DFT results

Q: What does DFT-r2SCAN give for Ag5SiO4 (Pnnm)?
A: The average volume of silver atoms by Bader partitioning is 17.6 Å3, the average volume of silicon atoms by Bader partitioning is 2.8 Å3 and the average volume of oxygen atoms by Bader partitioning is 12.7 Å3.

Q: What does r2SCAN+U give for tetragonal Cu₃TmBa₂O₆ (P4/mmm)?
A: The average volume of barium atoms by Bader partitioning is 23.6 Å3, the average volume of thulium atoms by Bader partitioning is 11.7 Å3, the average volume of copper atoms by Bader partitioning is 13.6 Å3 and the average volume of oxygen atoms by Bader partitioning is 12.4 Å3.

Task: estimate the DFT-r2SCAN result for rhombohedral Zn₁₇Pr₂ (R3̄m).
Answer: average volume of praseodymium atoms by Bader partitioning 21.0 Å3 and average volume of zinc atoms by Bader partitioning 15.4 Å3

Q: What does DFT-r2SCAN give for hexagonal Ta₂SrBa₃O₉ (P6₃/mmc)?
A: The average volume of barium atoms by Bader partitioning is 25.0 Å3, the average volume of strontium atoms by Bader partitioning is 16.3 Å3, the average volume of tantalum atoms by Bader partitioning is 9.2 Å3 and the average volume of oxygen atoms by Bader partitioning is 15.5 Å3.

Task: estimate the DFT-r2SCAN result for tetragonal Zn₂Cu₄La (I4/mmm).
Answer: average volume of lanthanum atoms by Bader partitioning 19.9 Å3, average volume of copper atoms by Bader partitioning 14.8 Å3 and average volume of zinc atoms by Bader partitioning 14.1 Å3

Q: What does r2SCAN+U give for rhombohedral NpLiCs₂I₆ (R3̄m)?
A: The average volume of cesium atoms by Bader partitioning is 45.1 Å3, the average volume of lithium atoms by Bader partitioning is 4.2 Å3, the average volume of neptunium atoms by Bader partitioning is 23.0 Å3 and the average volume of iodine atoms by Bader partitioning is 55.3 Å3.

Task: estimate the DFT-r2SCAN result for BaNi3 (P63/mmc).
Answer: average volume of barium atoms by Bader partitioning 27.6 Å3 and average volume of nickel atoms by Bader partitioning 16.4 Å3

Q: What does DFT-r2SCAN give for orthorhombic V₄Ge₂C (Pbam)?
A: The average volume of vanadium atoms by Bader partitioning is 10.4 Å3, the average volume of germanium atoms by Bader partitioning is 18.4 Å3 and the average volume of carbon atoms by Bader partitioning is 11.1 Å3.

Task: estimate the r2SCAN+rVV10 result for tetragonal Sc₂BaP₂ (I4/mmm).
Answer: average volume of barium atoms by Bader partitioning 29.2 Å3, average volume of scandium atoms by Bader partitioning 12.7 Å3 and average volume of phosphorus atoms by Bader partitioning 35.4 Å3

Task: estimate the DFT-r2SCAN result for monoclinic Ni₂Zr₃Sc₂ (C2/m).
Answer: average volume of scandium atoms by Bader partitioning 13.3 Å3, average volume of zirconium atoms by Bader partitioning 21.4 Å3 and average volume of nickel atoms by Bader partitioning 23.7 Å3

Q: What does DFT-r2SCAN give for tetragonal PtNiMn₂N (P4/mmm)?
A: The average volume of manganese atoms by Bader partitioning is 9.4 Å3, the average volume of nickel atoms by Bader partitioning is 10.3 Å3, the average volume of platinum atoms by Bader partitioning is 21.2 Å3 and the average volume of nitrogen atoms by Bader partitioning is 8.8 Å3.

Q: What does DFT-r2SCAN give for orthorhombic NbScB₃ (Cmcm)?
A: The average volume of scandium atoms by Bader partitioning is 9.0 Å3, the average volume of niobium atoms by Bader partitioning is 13.5 Å3 and the average volume of boron atoms by Bader partitioning is 10.0 Å3.

Q: What does DFT-r2SCAN give for rhombohedral Cu₆Pd₁₂Co (R3̄)?
A: The average volume of cobalt atoms by Bader partitioning is 10.9 Å3, the average volume of palladium atoms by Bader partitioning is 15.3 Å3 and the average volume of copper atoms by Bader partitioning is 11.3 Å3.

Q: What does DFT-r2SCAN give for tetragonal Al₃MoZr₄ (P4/mmm)?
A: The average volume of zirconium atoms by Bader partitioning is 16.9 Å3, the average volume of molybdenum atoms by Bader partitioning is 23.4 Å3 and the average volume of aluminum atoms by Bader partitioning is 20.7 Å3.

Q: What does DFT-r2SCAN give for Ca2AuIn7 (P-4m2)?
A: The average volume of calcium atoms by Bader partitioning is 17.1 Å3, the average volume of gold atoms by Bader partitioning is 29.5 Å3 and the average volume of indium atoms by Bader partitioning is 29.0 Å3.

Task: estimate the DFT-r2SCAN result for EuZnH4 (Pnma).
Answer: average volume of europium atoms by Bader partitioning 19.4 Å3, average volume of zinc atoms by Bader partitioning 14.3 Å3 and average volume of hydrogen atoms by Bader partitioning 8.2 Å3

Q: What does DFT-r2SCAN give for Cu2Ga3Al (P-4m2)?
A: The average volume of copper atoms by Bader partitioning is 17.6 Å3, the average volume of gallium atoms by Bader partitioning is 16.7 Å3 and the average volume of aluminum atoms by Bader partitioning is 9.1 Å3.

Q: What does r2SCAN+rVV10 give for triclinic C₁₅H₁₃ClN₂O₃ (P1̄)?
A: The average volume of carbon atoms by Bader partitioning is 9.7 Å3, the average volume of hydrogen atoms by Bader partitioning is 5.7 Å3, the average volume of oxygen atoms by Bader partitioning is 15.9 Å3, the average volume of nitrogen atoms by Bader partitioning is 13.2 Å3 and the average volume of chlorine atoms by Bader partitioning is 28.6 Å3.

Task: estimate the r2SCAN+U result for tetragonal CoNiMg₁₄O₁₆ (P4/mmm).
Answer: average volume of magnesium atoms by Bader partitioning 4.4 Å3, average volume of nickel atoms by Bader partitioning 8.7 Å3, average volume of cobalt atoms by Bader partitioning 8.8 Å3 and average volume of oxygen atoms by Bader partitioning 13.6 Å3

Task: estimate the r2SCAN+rVV10 result for monoclinic Au₂Na₃KSb₂ (Pm).
Answer: average volume of potassium atoms by Bader partitioning 20.8 Å3, average volume of sodium atoms by Bader partitioning 11.1 Å3, average volume of gold atoms by Bader partitioning 34.0 Å3 and average volume of antimony atoms by Bader partitioning 47.7 Å3

Task: estimate the DFT-r2SCAN result for orthorhombic Pt₂IrSc₅ (Pbam).
Answer: average volume of scandium atoms by Bader partitioning 11.4 Å3, average volume of iridium atoms by Bader partitioning 34.2 Å3 and average volume of platinum atoms by Bader partitioning 31.8 Å3

Task: estimate the DFT-r2SCAN result for YIrPO (P4/nmm).
Answer: average volume of yttrium atoms by Bader partitioning 13.2 Å3, average volume of iridium atoms by Bader partitioning 18.6 Å3, average volume of phosphorus atoms by Bader partitioning 17.7 Å3 and average volume of oxygen atoms by Bader partitioning 12.8 Å3

Task: estimate the r2SCAN+rVV10 result for monoclinic BiLa₆P₂S₃ (C2/m).
Answer: average volume of lanthanum atoms by Bader partitioning 23.0 Å3, average volume of bismuth atoms by Bader partitioning 40.8 Å3, average volume of phosphorus atoms by Bader partitioning 32.7 Å3 and average volume of sulfur atoms by Bader partitioning 29.9 Å3

Q: What does r2SCAN+U+rVV10 give for monoclinic C₂H₁₂Fe₂N₂O₁₀P₂ (P2₁/c)?
A: The average volume of nitrogen atoms by Bader partitioning is 12.5 Å3, the average volume of hydrogen atoms by Bader partitioning is 3.5 Å3, the average volume of iron atoms by Bader partitioning is 7.5 Å3, the average volume of carbon atoms by Bader partitioning is 7.9 Å3, the average volume of phosphorus atoms by Bader partitioning is 2.8 Å3 and the average volume of oxygen atoms by Bader partitioning is 14.8 Å3.

Q: What does r2SCAN+U give for 2H-barium manganite (P6₃/mmc)?
A: The average volume of barium atoms by Bader partitioning is 23.0 Å3, the average volume of manganese atoms by Bader partitioning is 6.5 Å3 and the average volume of oxygen atoms by Bader partitioning is 13.0 Å3.

Q: What does r2SCAN+rVV10 give for monoclinic HfPdSe₂ (P2₁/c)?
A: The average volume of palladium atoms by Bader partitioning is 19.1 Å3, the average volume of hafnium atoms by Bader partitioning is 13.3 Å3 and the average volume of selenium atoms by Bader partitioning is 30.2 Å3.

Q: What does DFT-r2SCAN give for cubic PtBiSe (P2₁3)?
A: The average volume of bismuth atoms by Bader partitioning is 23.7 Å3, the average volume of platinum atoms by Bader partitioning is 21.9 Å3 and the average volume of selenium atoms by Bader partitioning is 23.2 Å3.

Q: What does DFT-r2SCAN give for tetragonal Ga₄ZnIr₃Ca₂ (P4̄m2)?
A: The average volume of calcium atoms by Bader partitioning is 13.3 Å3, the average volume of iridium atoms by Bader partitioning is 26.3 Å3, the average volume of zinc atoms by Bader partitioning is 15.4 Å3 and the average volume of gallium atoms by Bader partitioning is 15.2 Å3.

Task: estimate the r2SCAN+U result for orthorhombic Ni₂Ca₃O₇ (Cmc2₁).
Answer: average volume of calcium atoms by Bader partitioning 11.2 Å3, average volume of nickel atoms by Bader partitioning 6.8 Å3 and average volume of oxygen atoms by Bader partitioning 12.0 Å3

Task: estimate the r2SCAN+U+rVV10 result for monoclinic MnOAt₂ (C2/m).
Answer: average volume of manganese atoms by Bader partitioning 12.0 Å3, average volume of oxygen atoms by Bader partitioning 16.4 Å3 and average volume of astatine atoms by Bader partitioning 45.7 Å3

Task: estimate the DFT-r2SCAN result for Ba2SrGa2 (Immm).
Answer: average volume of barium atoms by Bader partitioning 32.7 Å3, average volume of strontium atoms by Bader partitioning 27.2 Å3 and average volume of gallium atoms by Bader partitioning 44.1 Å3

Q: What does DFT-r2SCAN give for tetragonal Ga₄Cu₃PtY₂ (P4̄m2)?
A: The average volume of yttrium atoms by Bader partitioning is 15.8 Å3, the average volume of platinum atoms by Bader partitioning is 23.7 Å3, the average volume of copper atoms by Bader partitioning is 16.3 Å3 and the average volume of gallium atoms by Bader partitioning is 16.8 Å3.